Calculated properties

ordered AgIn₀.₅Ga₀.₅Te₂ (I4̄) by G₀W₀@r2SCAN (with r2SCAN's spin-orbit coupling added) => theoretical lowest direct G₀W₀ quasiparticle gap including SOC 0.99 eV, theoretical energy difference between the lowest direct and fundamental quasiparticle gaps (G₀W₀ including spin–orbit coupling) 0.00 eV
HgCu₄Gd (F4̄3m) by r2SCAN meta-GGA => shear modulus 50 GPa, Young's modulus E 131 GPa